Calculated properties

At the ωB97M-V//r2SCAN+rVV10 level, the etch step (*Si)SiHF2 → *SiH + SiF2(g) (SiF2 leaving) on Si(111) terminated with one H per outermost Si atom (1.15 nm² surface cell) (remark: r2SCAN+rVV10 missed its lab check on barriers) shows a ΔE‡ of 2.36 eV and a barrier for the reverse step, starting from the adsorbed products of 1.02 eV.

At the r2SCAN+rVV10 level, the reaction HfCl4 → HfCl3* + Cl* (opening one of the surface's Si-O bonds) on dried amorphous SiO2, with strained, exposed Si and 1.4 free OH per nm² (1.45 nm² cell) (remark: this method missed its lab check on barriers; a higher saddle may lie on the way; one patch of a glass that a learned potential made; the slab has a lower form) shows a barrier height measured from the adsorbed state of 0.24 eV and a TS energy relative to separated reactants of -0.98 eV.